Simulation summary

Compound; Symmetry; System; Functional; Theoretical band-gap energy [eV]
LaY₄Al₂; R3̄m; (101̄1) surface, 4.5 Å thick film; HISS; 0.00
Mn₅ZnGa₂; I4/mmm; (100) surface, 9.4 Å thick film; HSE12; 0.00
LaZnAl; Imm2; (100) surface, 6.9 Å thick film; hybrid DFT (HSE06); 0.00
TaPd2; -; (001) film, about 12 Å thick, with Ni for the outermost Pd; hybrid DFT (HSE06); 0.00
Ca3Ga2O6; I4/mmm; (101) surface, 7.4 Å film; hybrid DFT (HSE06); 3.53
Y₂Pd₂Au; P4/mbm; (100) surface, 14.8 Å thick film; DFT (r2SCAN); 0.00
TaNb₂Co₉; -; film with its surfaces parallel to the (0001) planes, ≈12-Å-thick layer with the outermost Co substituted by Al, indices in the ordered crystal's lattice basis; hybrid DFT (HSE06); 0.00
Sc₃RhGa₃Si₂; P6̄2m; (101̄0) surface, 22.6 Å thick film; HSE12; 0.00
NbMo₄SSe₉; Cm; ultrathin sheet, 2-layer slab; mTASK; 0.00
BaIn2Ga; Amm2; (010) surface, 10.1 Å film; hybrid DFT (HSE06); 0.00
Ti₄GeC₂Bi; P6̄m2; -; DFT-PBEsol; 0.00
Sr₄SSe₃; P2/c; (010) surface, 8.7 Å thick film; hybrid DFT (HSE06); 2.78